{"formula": "α-cristobalite SiO2(101) slab terminated by 4.9 single Si–OH groups per nm² of surface", "case": "etch step (*O)2SnF2 + HCl(g) → (*O)SnClF2 + *OH (HCl breaking the Sn-O back bond; once the site has reacted with 1 HF; Sn in place of the reacting Si atom; the site also has a dative bond to *OH), 1.63 nm² surface cell", "xc": "HSE06-D3(BJ)//r2SCAN+rVV10", "remark": "not checked against measurements; a lower adsorbed state, with the proton already passed, may exist", "initial-state adsorption energy Ead (negative for binding) [eV]": -0.52}